{"formula": "RuNi3Si4", "sg": "Pm, no. 6", "xc": "r²SCAN", "remark": "doubtful: it includes the strain energy of another functional's geometry", "heat of formation [eV per atom]": -0.53}
{"formula": "K2ZnH2Br2", "sg": "P4/mmm, no. 123", "xc": "PBE+D3", "remark": "doubtful: it includes the strain energy of another functional's geometry", "heat of formation [eV per atom]": -0.83}
{"formula": "ordered Ta0.5Nb0.5HfSi2", "sg": "Pmmm, no. 47", "xc": "PET-OMat-S (machine-learned potential)", "heat of formation [eV per atom]": -0.35}
{"formula": "ordered InP0.25As0.75", "sg": "R3m, no. 160", "xc": "AM05", "remark": "doubtful: it includes the strain energy of another functional's geometry", "heat of formation [eV per atom]": -0.20}
{"formula": "Ta2S5", "sg": "Cmmm, no. 65", "xc": "r²SCAN", "heat of formation [eV per atom]": -0.76}
{"formula": "Mg2Cr3O8", "sg": "P63mc", "xc": "PBE+U", "heat of formation [eV per atom]": -2.38}
{"formula": "ordered AlAs0.25Sb0.75", "sg": "I-42m, no. 121", "xc": "GGA-PBEsol", "heat of formation [eV per atom]": -0.18}
{"formula": "TaNb2N3", "sg": "P-6m2, no. 187", "xc": "GGA-PBEsol", "heat of formation [eV per atom]": -1.37}
{"formula": "TiVCN", "sg": "P3m1", "xc": "GGA-PBEsol", "heat of formation [eV per atom]": -0.82}
{"formula": "AgTe", "sg": "Pnma, no. 62", "xc": "PW91", "remark": "doubtful: it includes the strain energy of another functional's geometry", "heat of formation [eV per atom]": -0.04}
{"formula": "Mg2AsCl", "sg": "R3m, no. 160", "xc": "PET-OMat-S+D3(BJ) (machine-learned potential)", "heat of formation [eV per atom]": -0.87}
{"formula": "Tl2ZnCl4 (thallium tetrachlorozincate)", "sg": "P2_1, no. 4", "xc": "TPSS", "remark": "doubtful: it includes the strain energy of another functional's geometry", "heat of formation [eV per atom]": -1.10}
{"formula": "Tl2LiInCl6", "sg": "P4/mmm, no. 123", "xc": "GGA-PBEsol", "heat of formation [eV per atom]": -1.21}
{"formula": "InGa2BAs4", "sg": "P3m1", "xc": "r²SCAN", "heat of formation [eV per atom]": -0.13}
{"formula": "ZrPdNi2Si4", "sg": "Pm, no. 6", "xc": "PET-OMat-S (machine-learned potential)", "heat of formation [eV per atom]": -0.46}
{"formula": "Y2Bi2AsCl", "sg": "P3m1", "xc": "LDA+SOC", "remark": "doubtful: it includes the strain energy of another functional's geometry", "heat of formation [eV per atom]": -0.75}